Calculated properties

W3Cr2N5 (space group P-6m2), vanadium at the W position (site 2 of 2), 1 in every 12 substituted by GGA-PBEsol → density of states within about 0.4 eV of the Fermi level 0.665 states/eV per atom
Ga4AlSb5(100) slab (space group I-4m2), 4.3-Å-thick slab by DFT-LDA → electron affinity 4.1 eV
Tl2TiCl2Br4 (space group C2/m), (110) surface, 11.5 Å film by r²SCAN → surface energy 0.1 J/m2
YSc3Cu4 (space group P4/mmm), Hf_Sc center (site 1 of 3), 1 in every 12 substituted by TM (remark: doubtful: it includes the strain energy of another functional's geometry) → substitution energy 0.3 eV
TiAu2Cu (space group P4/mmm), Hg_Au center, 1 in every 16 substituted by r²SCAN → density of states within about 0.4 eV of the Fermi level 0.511 states/eV per atom, spin polarisation near the Fermi level 25.56 %, net spin moment of the cell 7.319 μB, largest spin moment on one atom 0.778 μB
TiVCrMn (space group F-43m), Vac_Ti^0 center, supercell of 32 atoms by GGA-PBEsol → density of states within about 0.4 eV of the Fermi level 1.157 states/eV per atom
Bi2OS2 (space group Cmme), Si_S center (4-fold site), 1 in every 12 substituted by optPBE-vdW (remark: doubtful: the moment doesn't fit the electron count, so bands are partly filled on this k-mesh) → calculated gap between filled and empty levels 0.000 eV
Ba2Au3Ga4Ge (space group C222) by HSE → density of states within about 0.4 eV of the Fermi level 0.426 states/eV per atom
Cu5P2 (space group Ibam) by r²SCAN → formation energy 0.0 eV/atom
MgZrRhIn (space group F-43m), Mg_Rh^0 center, pure-element reservoirs, 32-atom supercell by r2SCAN+rVV10 (remark: doubtful: it includes the strain energy of another functional's geometry) → formation energy 3.6 eV
Mg4In2N(110) slab (space group I41/amd), 6.2-Å-thick slab by GGA-PBEsol → work function 3.7 eV
Ba3Hf2O7 (space group I4/mmm), Lu_Hf center, 1 in every 4 substituted by r²SCAN → lattice constant a 4.201 Å, lattice constant c 21.78 Å, mean distance from the doped site to its 6 nearest neighbours 2.163 Å, change in volume per atom 1.981 %
MgYAl4 (space group P-3m1), Sn substituting for Mg, 1 in 6 by AM05 → density of states within about 0.4 eV of the Fermi level 0.464 states/eV per atom
Ba5Cr5O14 (space group P-3m1), As_O center (2-fold site), 1 in every 14 substituted by TM (remark: not the ground state) → net spin moment of the cell 10.99 μB, largest spin moment on one atom 2.703 μB
TlMnAsI6 (space group P312), Mn_i^0 center, supercell of 27 atoms by PBE0 → calculated widest gap near the Fermi level 2.675 eV, calculated gap between filled and empty levels 2.675 eV, net spin moment of the cell 20 μB, largest spin moment on one atom 4.537 μB
PdCu2Se4 (space group Imma), V_Pd^0 center, pure-element reservoirs, 28-atom supercell by MS-B86bl (remark: doubtful: it includes the strain energy of another functional's geometry) → formation energy 2.1 eV